{"formula": "Cl occupying the oxygen site in amorphous 10:1:1 In-Ga-Zn oxide", "case": "mean over sites", "xc": "HISS", "remark": "a learned potential made the glass; not checked against measurements; some sites trap no further electrons; some of its traps are shallow in r2SCAN, and may ionise in a larger cell", "(+/-) thermodynamic transition level below the conduction band edge [eV]": -0.56}
{"formula": "GaAs (F-43m) with Te on 3.12% of the As sites (6.9×10²⁰ cm⁻³)", "case": "periodic array of neutral dopants, at the undoped r2SCAN lattice, no spin-orbit coupling", "xc": "LAK on r2SCAN geometries", "remark": "not checked against measurements", "dopant scattering strength for electrons 0.42 eV from the band edge at scattering vector 0.96 Å⁻¹, as rms matrix element times cell volume [eV Å³]": 30}
{"formula": "ZrO2 (polar orthorhombic, No. 29) doped with Al on 3.12% of cation sites and F on 1.56% of anion sites", "case": "stress-free, one quasi-random Zr31AlO63F cell", "xc": "HSE06", "remark": "not checked against measurements", "Hill-averaged bulk modulus [GPa]": 199, "isotropic aggregate shear modulus, (GV + GR)/2 [GPa]": 103}
{"formula": "the reaction Ru(Cp)* → Ru(cyclo[CCHCHCHCH])* + H* on Ru(0001) precovered with 3.9 CN per nm²", "case": "1.02 nm² cell", "xc": "optB88-vdW//rev-vdW-DF2", "remark": "this method puts whole depositions too far uphill", "ΔE of reaction with adsorbates at infinite separation [eV]": 0.28}
{"formula": "wurtzite CdS", "sg": "P63mc", "case": "C on S's site", "xc": "DD-RSH-CAM", "emission bandwidth at 300 K for hole capture by a center of charge -1 [eV]": 0.42}
{"formula": "amorphous HfO2 with 6.7 OH per 100 Å² of surface", "case": "reaction O-[C3H9Si]* + Hf(NMe2)4 → O-Hf(NMe2)3* + [C3H9Si]NMe2 (Hf(NMe2)4 = tetrakis(dimethylamido)hafnium) at a full inhibitor layer of hexamethyldisilazane (bound by SiMe3(NHSiMe3) + H* → SiC3H9* + SiC3H11N; 2.5 per nm²), 1.19 nm² cell", "xc": "HSE06-D3(BJ)//r2SCAN+rVV10", "remark": "not checked against measurements; one patch of a glass that a learned potential made; other bonds change too", "ΔEr for forming the adsorbed products from the non-interacting reactants [eV]": -0.30, "ΔE_rxn (separated reactants → separated products) [eV]": -0.28}
{"formula": "amorphous Hf2Si2O5N2", "case": "reaction Hf-O + H2O → Hf-OH + H-O of one molecule with one Hf-O bond, at one 2.02 Å bond picked for a low transition state, with the attacked Hf bonded to 3 O and 2 N, and the leaving O to 3 Hf at angles of 122° and 133° to the bond", "xc": "rev-vdW-DF2 on r2SCAN+rVV10 geometries", "remark": "barely checked against measurements; a learned potential made the glass; other bonds change too; probably about 0.2 eV too low, to judge by coupled cluster on molecules; the search is unsure in glasses with a metal; the attacked bond doesn't fully break", "E(TS) − E(free molecule) − E(empty glass) [eV]": -0.71, "activation barrier ΔE‡ referenced to the molecule's most stable precursor state at the bond [eV]": 0.92}
{"formula": "bare W(110)", "case": "reaction HfCp(NMe2)3 → Hf(C5H5)(NMe2)2* + NMe2* (HfCp(NMe2)3 = (cyclopentadienyl)tris(dimethylamido)hafnium) at a full inhibitor layer of C6H6 (bound by C6H6 → C6H5* + ½ H2; 2.7 per nm²), 1.48 nm² cell, gas at 10 Pa", "xc": "transition-state theory on r2SCAN+rVV10", "remark": "not checked against measurements; from a constrained structure, not a true saddle; the final products' energy is unknown; the inhibitors move aside, over an unknown barrier; with estimated vibrations", "log10 of the site-normalized net reaction rate in s⁻¹ at 150 °C, with competing channels neglected": -33.0, "log10 of the site-normalized net reaction rate in s⁻¹ at 250 °C, with competing channels neglected": -28.0, "log10 of the site-normalized net reaction rate in s⁻¹ at 350 °C, with competing channels neglected": -24.7}
{"formula": "a-InGaZnO4 functionalized with OH at 6.9 groups/nm²", "case": "surface Ga atom (bonded to 5 O; 2.1 Å below the adsorbate-free surface's top heavy atom) beside intact adsorbed InCl3, coverage 0.86 per nm²", "xc": "PBEsol ΔSCF on r2SCAN+rVV10 geometries", "remark": "its lab check passed, but had no case like this; one small patch, and a learned potential made the glass; the surface is metastable, as it has a lower form; partly dissociated, with a bond stretched by over 18%; its calibration, in a metal, may not carry over; a bond of the surface opens", "Ga 2p3/2 XPS binding energy referred to the vacuum level of the surface before adsorption and calibrated to a single measured peak [eV]": 1121.63}
{"formula": "reaction Rh(C2H4)2(Cp)* → Rh(cyclo[CCHCHCHCH])(C2H4)2* + H* on Rh(211)", "xc": "RPBE//rev-vdW-DF2", "remark": "this method puts whole depositions too far uphill", "ΔE of reaction with adsorbates at infinite separation [eV]": -1.43}
{"formula": "TiN(111) surface with 1 ML of F at the lattice positions of the next N layer", "case": "MoF6 adsorbed, 0.93 nm² cell", "xc": "transition-state theory on rev-vdW-DF2//r2SCAN+rVV10", "remark": "not checked against measurements; includes a rearrangement of the surface", "activation energy for molecular desorption from the Arrhenius equation at 250 °C [eV]": 1.26, "log10 of the molecular desorption rate constant in s⁻¹ at 150 °C": 0.9, "log10 of the molecular desorption rate constant in s⁻¹ at 250 °C": 3.8, "log10 of the molecular desorption rate constant in s⁻¹ at 350 °C": 5.8, "log10 of the molecular desorption rate constant in s⁻¹ at 450 °C": 7.1}
{"formula": "surface Ta vacancy on C40-TaSi2(11-20) with Si/Ta termination", "case": "ideal cut, lowest-energy termination", "xc": "r2SCAN + transition-state theory with r2SCAN vibrations", "remark": "this method missed its lab check on pure metals' adatoms; a lower path may exist; a lower form of the defect may exist; this ideal face wouldn't be stable in equilibrium", "log10 D_defect (cm²/s) at 300 °C, ∥ [001]": -33.5}
{"formula": "additional molybdenum atom in the amorphous La2O3 matrix", "case": "Fermi level at mid-gap", "xc": "DD-PBE0 on r2SCAN geometries", "remark": "not checked against measurements; a learned potential made the glass; this method may prefer other sites", "lowest-energy charge state [e]": 5}
{"formula": "SiH2I2* dissociation to SiH2I* + I* at the (111) surface of copper", "xc": "harmonic transition-state theory on rev-vdW-DF2", "remark": "this method missed its lab check on barriers; an adsorbate has partly split; it probably has a faster way to split", "log₁₀ of the forward rate constant kf (s⁻¹) at 200 °C": 12.0, "log₁₀ of the forward rate constant kf (s⁻¹) at 300 °C": 12.1, "log₁₀ of the forward rate constant kf (s⁻¹) at 400 °C": 12.1}
{"formula": "alpha-Al2O3", "case": "niobium atom occupying an aluminum lattice site, charge +2", "xc": "r2SCAN", "remark": "such values missed their lab check", "O 1s binding-energy shift from the defect-free crystal in the initial-state approximation (average of 3 atoms 1.9 Å from the defect center) [eV]": 2.15, "O 1s binding-energy shift from the defect-free crystal in the initial-state approximation (average of 3 atoms 2.1 Å from the defect center) [eV]": 1.59, "O 1s binding-energy shift from the defect-free crystal in the initial-state approximation (average of 3 atoms 3.2 Å from the defect center) [eV]": 0.88}
{"formula": "HfF4(100) with one added HfF4 unit", "case": "reaction Hf* + 4 F* + PMe3(g) → HfF4(PMe3)(g) at the added Hf atom (originally bonded to 6 F), 1.52 nm² cell", "xc": "RPBE//r2SCAN+rVV10", "remark": "not checked against measurements", "overall ΔE per removed atom [eV]": -0.70}
{"formula": "beta-Si3N4", "case": "gold atom occupying a silicon lattice site, net spin 1 μB at charge 0 and 0 μB at charge -1", "xc": "HSE06", "remark": "the spin is unsure; from an extrapolated curve; such barriers missed their lab check, and real ones can be far lower", "classical h⁺ capture barrier (CCD curve crossing, q_initial = -1) [eV]": 0.22}
{"formula": "interstitial O near the a-HfO2/a-In3GaZn2O8 interface", "case": "5.8 Å into the amorphous In3GaZn2O8 from interface 2, bonded to 1 O at charge +2, bonded to 1 Ga + 2 In + 1 Zn at charge -2", "xc": "HSE06", "remark": "one site in one model; the glass itself may hold the carrier; the defect moves or rebonds away from this site; not converged with the cell's size; this method missed its lab check; includes rebonding", "configuration coordinate displacement ΔQ for the 0/-2 transition [amu^½ Å]": 14.8}
{"formula": "gaseous HfCl3(NH3)⁻", "case": "singlet, anion of: amminetrichlorohafnium", "xc": "ωB97X-D3(BJ)", "net atomic charge of hafnium in the Hirshfeld scheme [e]": -0.05, "least positive chlorine partial atomic charge (Hirshfeld) [e]": -0.37, "highest net charge on an individual chlorine atom from Hirshfeld population analysis [e]": -0.34, "q_Hirshfeld(NH3) [e]": 0.13}
{"formula": "HfSiO4", "sg": "I41/amd", "case": "Si on Hf's site, charge 0, Cs symmetry, local vibrational mode: the highest of 4, mostly of atoms other than the defect's Si, in a phonon gap", "xc": "r2SCAN", "remark": "its lab check passed, but had no case like this; the structure may be metastable in r2SCAN", "harm. freq. [cm⁻¹]": 845}
{"formula": "WF6 adsorbed on amorphous SiO2 with 2.1 OSiMe3 and 2.1 OH per nm²", "case": "coverage 0.69 per nm², intact", "xc": "rev-vdW-DF2//r2SCAN+rVV10", "remark": "not checked against measurements; distant slab atoms move, so it may depend on the cell's size; one small patch, and a learned potential made the glass; the surface is metastable, as it has a lower form", "adsorbate binding energy Eb (more negative = stronger binding) [eV]": -0.22}
{"formula": "aqueous oxidation of the Si-H bond of Si(SiH3)(CH3)(OH)-H (a cluster model of silicon with carbon) by H2O2", "case": "3 further explicit waters, etchant at 1 mol/L, multistep oxidation", "xc": "r2SCAN-D4/SMD//B3LYP-D4", "remark": "this method missed its lab check; the change with temperature is unreliable", "log10 of the Eyring rate constant per bond (s⁻¹) at 80 °C and 1 M etchant": -0.9}
{"formula": "gas-phase reaction InH3(NHMe2) → InH3 + HNMe2", "xc": "a collision-limit estimate on ωB97M(2)//PBE0-D3(BJ)", "remark": "not checked against measurements", "upper bound on log10(k∞/s⁻¹) at 200 °C": 6.9, "upper bound on log10(k∞/s⁻¹) at 300 °C": 8.6, "upper bound on log10(k∞/s⁻¹) at 400 °C": 9.8}
{"formula": "MgAl2O4 spinel", "sg": "Fd-3m", "case": "molybdenum atom occupying a magnesium lattice site", "xc": "DD-RSH-CAM", "E_ZPL (hole capture, initial charge +1) [eV]": 5.16, "reorganization energy for hole capture by the q = +1 defect [eV]": 1.50, "mean phonon energy Eph for capture of a hole by the +1 charge state [meV]": 88, "Huang–Rhys factor (lower bound) for hole capture in the +1 charge state": 17.0, "classical NMP hole-capture barrier (initial charge state +1) [eV]": 2.24, "luminescence peak if a centre of charge +1 captures a hole radiatively [eV]": 3.67}